{"formula": "Ta5W4Ni", "sg": "P4/mmm", "xc": "DFT (PBEsol)", "elastic constant C33 [GPa]": 378.1, "elastic constant C44 [GPa]": 65.27, "Poisson's ratio (Hill average)": 0.363, "longitudinal speed of sound in a polycrystal [km/s]": 4.489, "transverse speed of sound in a polycrystal [km/s]": 2.084, "elastic Debye temperature [K]": 276.9}
{"formula": "MnSnS4", "sg": "P2/m", "case": "magnetic moments reversed on every other (001) plane", "xc": "r²SCAN+rVV10", "volume [Å³ per atom]": 21}
{"formula": "WAl3", "sg": "I4/mmm", "xc": "HSEsol", "volume [Å³ per atom]": 15}
{"formula": "TiZnPt10P2", "sg": "I4/mmm", "xc": "DFT (PBEsol)", "formation energy [eV per atom]": -0.6}